Simulation summary

## reaction MoH2Cp2* → MoH2(cyclo[CCHCHCHCH])(Cp)* + H* on Mo(110) precovered with 11.4 O per nm², A = 1.75 nm²
RPBE//rev-vdW-DF2 results
remark: the layer has a lower arrangement that the search missed; the barrier may be far too high, as the path may not begin at the reactant's lowest pose; the layer rearranges into a higher form than its reference, and a lower one may exist
energy of the activated complex relative to the reactant in the gas phase: 1.65 eV

## reaction NH3* → NH2* + H* on Ru(0001) precovered with 1.9 chd per nm², 1.59 nm² cell, chd: 1,3-cyclohexadiene
r²SCAN+rVV10//rev-vdW-DF2 results
remark: the same calculation in rev-vdW-DF2 missed its lab check on clean surfaces' barriers; any barrier to entering the layer is left out
energy of the activated complex relative to the reactant in the gas phase: 0.32 eV